Calculated properties

compound	symmetry	case	theory	remark	result
amorphous InGaZnO<sub>4</sub> cooled from the melt at 270 K/ps	-	O atom (of a hydroxyl; neighbours Ga at 1.86 Å (which has 4 O); H at 0.974 Å; 0.97 Å from the defect) at interstitial H (charge -1; as a hydroxyl; nearest metals Ga at 2.2 Å, Ga at 2.3 Å, Ga at 2.6 Å, Zn at 2.7 Å and Ga at 2.8 Å)	r2SCAN ΔSCF	a learned potential made the glass; metals trap two of the electrons, and in HSE06 such forms are almost never as stable as charge +1; includes a lasting rearrangement of the glass; without the cell's charged background, about 0.2 eV higher per unit of positive charge	O 1s XPS binding energy shift vs. the mean over O atoms in the defect-free film 1.00 eV
wurtzite BeO	-	vacancy–vacancy defect pair (V<sub>Be</sub>–V<sub>O</sub>), charge -2, atom: O with 3 Be at 1.54 to 1.55 Å, 1.8 Å from the defect	r2SCAN ΔSCF	such values missed their lab check	O 1s binding energy shift with respect to the pristine bulk -2.77 eV; initial-state component of the oxygen 1s XPS chemical shift, referenced to the defect-free host -2.82 eV; core-hole screening component of the oxygen 1s XPS chemical shift vs. the defect-free crystal 0.05 eV
gas-phase dissociation VO(OMe) → VO + OCH3	-	-	ωB97M-V//ωB97X-D3(BJ)	not checked against measurements	D_0 4.02 eV
C15 Al<sub>2</sub>Ca	Fd-3m	geometry optimized at the r²SCAN level	r2SCAN	-	ρ₀λ figure of merit in the constant-mean-free-path approximation 11.7 ×10⁻¹⁶ Ω m²
the gas-phase ligand exchange TaF5 + SiH3N(CH3)2 → Ta(N(CH3)2)F4 + SiH3F	-	-	PW6B95-D3(BJ)//ωB97X-D3(BJ)	not checked against measurements	enthalpy of reaction at 298 K -33.0 kJ/mol
gaseous SiMe2(nPr)	-	name: dimethyl(propyl)silicon	PBE0-D3(BJ)//ωB97X-D3(BJ)	not checked against measurements	ionization energy without geometry relaxation 7.09 eV; IP_ad 6.03 eV; vertical electron affinity 0.17 eV; negative-ion vertical detachment energy 1.33 eV
LaPt<sub>2</sub>Si<sub>2</sub>	P4/nmm	geometry optimized at the r²SCAN level	LAK	-	average Fermi velocity 5.83 ×10⁵ m/s
Si DB with three C nearest neighbours near the interface of SiO<sub>2</sub>/4H-SiC, polar faces	-	0.8 Å into the 4H-SiC from interface 1, the Si face, (0001), of 4H-SiC against SiO2, total charge 0, reaction: Si-H + NH3 → Si-NH2 + H2	r2SCAN+rVV10 + transition-state theory with a kT/h prefactor	one path at one site in one model; the bonds that change differ from those named; a higher saddle may be missing; not checked against measurements	log₁₀ of the forward reaction rate (s⁻¹) including zero-point energy at 125 °C -10.4; log₁₀ of the forward reaction rate (s⁻¹) including zero-point energy at 400 °C -0.6; log10(k<sub>rev</sub>/s⁻¹) with zero-point energy correction at 125 °C -11.7; log10(k<sub>rev</sub>/s⁻¹) with zero-point energy correction at 400 °C -1.4
3-cation-layer free-standing R3 HfO<sub>2</sub>(111) slab	-	indexed to lattice parameters 5.1, 5.1 and 5.1 Å, clean slab, sides designated by its bulk-truncated polarization	one-shot HSE06 on r2SCAN+rVV10 orbitals and geometries	not checked against measurements	ΔE<sub>bulk</sub> of the parent phase relative to the m-phase (P21/c) 211.0 meV per cation
single Ca adatom on a free-standing h-BN monolayer containing a single N vacancy	-	-	RPBE on r2SCAN+rVV10 geometries	not checked against measurements	E<sub>a</sub> for penetration of the sheet from above, from the landing site 3.58 eV; E<sub>a</sub> for penetration of the sheet from below, from the landing site 3.58 eV
gaseous RuCl2Br2	-	name: dibromodichlororuthenium	ωB97X-D3(BJ)	-	charge on the Ru atom from Hirshfeld population analysis (HPA) 0.45 e; Hirshfeld net atomic charge on each chlorine -0.13 e; Hirshfeld net atomic charge on each bromine -0.09 e
In-Ga-O in the amorphous phase (In:Ga at. ratio 3:1)	-	In atom (bonded to 5 O; to 6 O without the defect; 2.26 Å from the defect) at an O vacancy (charge +2; the missing O was bonded to 3 In; nearest metals In at 2.3 Å, In at 2.4 Å, In at 2.5 Å, In at 2.8 Å and Ga at 3.7 Å)	r2SCAN	such values missed their lab check, which had only other elements; a learned potential made the glass	¹¹⁵In C_Q 251 MHz; η<sub>Q</sub> 0.35
Si<sub>4</sub>O<sub>5</sub>N<sub>2</sub> on (001)-oriented Si	-	Si atom (bonded to 2 O at 1.63 to 1.64 Å and 2 N at 1.71 to 1.75 Å; 3.9 Å from the defect's centre; 1.9 Å into the amorphous Si4O5N2 from the interface) at interstitial H (charge -1; 1.9 Å into the Si from the interface) in a stack	r2SCAN ΔSCF on HSE06 geometries	atoms' shifts narrowly missed their lab check; one small model of the interface; the frozen core made Si's shifts 12% too large in test molecules; includes this model's interface dipole	Si 2p core-level shift relative to the mean binding energy inside defect-free Si 2.69 eV
acetic acid adsorbed on a free monolayer of WSe2	-	coverage 0.66 per nm², intact	r2SCAN+rVV10	-	net QTAIM charge of the adsorbate -0.02 e; vacuum level shift upon adsorption -0.11 eV
otherwise H-covered Si(110)	-	reaction GeCl2(g) → GeCl2* (addition to dangling bonds; the Ge atom bridges the two sites) at two bonded surface atoms (bare Ge and bare Ge), 1.25 nm² cell	transition-state theory on HSE06-D3(BJ)//r2SCAN+rVV10	r2SCAN+rVV10 missed its lab check on barriers; a barrierless path may exist	log10(rate/s⁻¹) per free site from the gas at 1 Torr, 1000 °C 4.1; common logarithm of the rate constant in s⁻¹ for the adsorbed reactant to cross the barrier at 400 °C 10.9; common logarithm of the rate constant in s⁻¹ for the adsorbed reactant to cross the barrier at 600 °C 11.2; common logarithm of the rate constant in s⁻¹ for the adsorbed reactant to cross the barrier at 800 °C 11.5; common logarithm of the rate constant in s⁻¹ for the adsorbed reactant to cross the barrier at 1000 °C 11.6
gaseous PH3	-	name: phosphine	ωB97M-V//ωB97X-D3(BJ)	-	positive-ion energy change on relaxing from the neutral's geometry -0.69 eV